First-principles data

formula	symmetry	functional	volume per atom [Å³ per atom]
Al<sub>3</sub>Ga<sub>2</sub>InN<sub>6</sub>	#6	DFT-LDA	11.3